* Tl2NiMnO6 (R3), (11-20) facet: r2SCAN+U surface energy 1.17 J/m2
* barium sulfite (R3m), (01-12) facet: DFT-r2SCAN (remark: may be polar) surface energy 0.39 J/m2
* La2HfO2N2 (Pbam), (111) facet: DFT-r2SCAN surface energy 0.76 J/m2
* FrPbAt3 (R-3c), (02-21) facet: r2SCAN+rVV10 surface energy 0.21 J/m2
* KVCl6 (I-4), (123) facet: r2SCAN+rVV10 surface energy 0.15 J/m2
* Ge2As2S7 (P21/c), (100) facet: DFT-r2SCAN surface energy 0.02 J/m2
* cobalt(II) telluride (P63/mmc), (10-11) facet: DFT-r2SCAN surface energy 0.47 J/m2
* sillimanite (Al2SiO5) (Pnma), (010) facet: DFT-r2SCAN surface energy 0.77 J/m2